[WC] Pt₂Ni₂SiGe₃ [Pm, no. 6], +3% (010) biaxial strain: DOS within ~0.2 eV of EF = 0.332 states/eV per atom
[LDA] PbSnBi2 [R3m]: a-axis lattice constant = 4.280 angstrom, c = 23.50 angstrom, density = 9.943 g/cc, mean distance to the closest neighbouring atom = 3.124 angstrom, d_min(Bi–first shell) = 3.108 angstrom, longest Bi–neighbour distance in the first coordination sphere = 3.223 angstrom